Simulation summary

With r2SCAN+rVV10, we obtain for Fm-3m NbC(100) on P-62m Pd2Si(10-10) a work of interfacial separation of 2.19 J m⁻², a minimum interfacial distance of 1.96 Å and a contact potential difference Φ(NbC) − Φ(Pd2Si) of -0.97 eV.
With r2SCAN+rVV10, we obtain for the niobium phosphide (001) [I41md]/barium nickelate (11-20) [P63/mmc] interface (remark: this method failed a lab check: work of separation) a work of interfacial separation of 3.26 J m⁻².
With r2SCAN+rVV10, we obtain for the dicalcium silicide (100) [Pnma]/boron (10-11) [R-3m] interface a work of interfacial separation of 2.27 J m⁻² and an interface dipole Δ of -2.60 eV.
With r2SCAN+rVV10, we obtain for the diplatinum silicide (112) [I4/mmm]/PZT 50/50 (100) [I4mm] [perovskite (110)] interface (remark: this method failed a lab check: work of separation) a work of interfacial separation of 1.23 J m⁻².
With r2SCAN+rVV10, we obtain for the hafnium oxide (100) [P42/nmc]/germanium dioxide (10-11) [P3121] interface a work of interfacial separation of 1.68 J m⁻².
Calculations on the TbHg (111) [Pm-3m]/6H silicon carbide (0001)B interface with r2SCAN+rVV10 (remark: this method failed a lab check: work of separation) yield a work of interfacial separation of 3.14 J m⁻².
With r2SCAN+rVV10, we obtain for P4/mmm MnPt(001) on P4/mmm TiAlN2(001) [rock salt (100)] a work of interfacial separation of 3.58 J m⁻² and a contact potential difference Φ(MnPt) − Φ(TiAlN2) of 3.59 eV.
With r2SCAN+rVV10, we obtain for a film of tin (100) on yttrium orthoaluminate (010) (orthorhombic perovskite type) (remark: this method failed a lab check: a work of adhesion's change between two substrates) a work of separation (WoS) of 0.33 J m⁻², a metal–substrate work of adhesion W_a (not exceeding 2σ_metal) of 0.33 J m⁻² and a Young's contact angle of 117 °.
With r2SCAN+rVV10, we obtain for C2/m Ni3Sn4(100) on Pmmn Ag3Sn(100) (remark: the work of separation and contact potential missed their lab checks) a work of interfacial separation of 1.66 J m⁻² and a contact potential difference Φ(Ni3Sn4) − Φ(Ag3Sn) of -0.04 eV.
With r2SCAN+rVV10, we obtain for the iron palladium (101) [P4/mmm]/palladium tetrafluoride (010) [Fdd2] interface (remark: this method failed a lab check: work of separation) a work of interfacial separation of 3.89 J m⁻².
With r2SCAN+rVV10, we obtain for the niobium phosphide (001) [I41md]/Ba3In2O6 (001) [I4/mmm] interface (remark: this method failed a lab check: work of separation) a work of interfacial separation of 0.49 J m⁻².
With r2SCAN+rVV10, we obtain for the SrAg5 (11-21) [P6/mmm]/dimolybdenum carbide (010) [Pbcn] interface a work of interfacial separation of 2.52 J m⁻², a minimum interfacial distance of 2.35 Å and a contact potential difference Φ(SrAg5) − Φ(Mo2C) of -0.58 eV.
With r2SCAN+rVV10, we obtain for Fm-3m YN(100) on P-4m2 AlInP2(001) [zincblende (100)] a work of interfacial separation of 1.66 J m⁻², a minimum interfacial distance of 1.86 Å and an interface dipole Δ of -1.62 eV.
With r2SCAN+rVV10, we obtain for Fd-3m Bi2Ru2O7(100) on P-421c Pd4S(001) (remark: the work of separation and contact potential missed their lab checks) a work of interfacial separation of 1.64 J m⁻² and a contact potential difference Φ(Bi2Ru2O7) − Φ(Pd4S) of 0.11 eV.
Calculations on the silica (101) [P41212]/ZnPtF6 (01-12) [R-3] interface with r2SCAN+rVV10 yield a work of interfacial separation of 1.42 J m⁻² and an interface dipole Δ of -1.23 eV.
With r2SCAN+rVV10, we obtain for the silica (01-11) [P3221]/InGaAs2 (100) [P-4m2] [zincblende (110)] interface a work of interfacial separation of 0.50 J m⁻² and an interface dipole Δ of 0.31 eV.
With r2SCAN+rVV10, we obtain for a film of molybdenum (110) on lanthanum scandate (010) (orthorhombic perovskite type) (remark: this method failed a lab check: a work of adhesion's change between two substrates) a work of separation (WoS) of 1.36 J m⁻², a metal–substrate work of adhesion W_a (not exceeding 2σ_metal) of 1.36 J m⁻² and a Young's contact angle of 127 °.
With r2SCAN+rVV10, we obtain for the gallium oxide (0001) [R-3c]/aluminum fluoride (10-11) [R-3c] interface a work of interfacial separation of 1.22 J m⁻².
With r2SCAN+rVV10, we obtain for the Cu3VS4 (100) [P-43m]/Rb2Se3 (010) [Cmc21] interface a work of interfacial separation of 0.61 J m⁻² and an interface dipole Δ of 2.29 eV.
Calculations on the NbGa3 (001) [I4/mmm]/indium phosphide (100) [F-43m] interface with r2SCAN+rVV10 (remark: this method failed a lab check: work of separation) yield a work of interfacial separation of 1.95 J m⁻².
Calculations on the indium phosphide (100) [F-43m]/AlGaAs2 (001) [P-4m2] [zincblende (100)] interface, lattice match 4 with r2SCAN+rVV10 yield a work of separation (WoS) of 2.49 J m⁻².
With r2SCAN+rVV10, we obtain for F-43m InP(100) on P-4m2 InGaP2(001) [zincblende (100)], fit 4 a work of separation (WoS) of 2.36 J m⁻².
With r2SCAN+rVV10, we obtain for the magnesium germanium phosphide (001) [I-42d]/InGaAs2 (001) [P-4m2] [zincblende (100)] interface a work of separation (WoS) of 2.07 J m⁻².
Calculations on the palladium diantimonide (111) [Pa-3]/Pt2B (0001) [P63/mmc] interface with r2SCAN+rVV10 (remark: the work of separation and contact potential missed their lab checks) yield a work of interfacial separation of 2.39 J m⁻².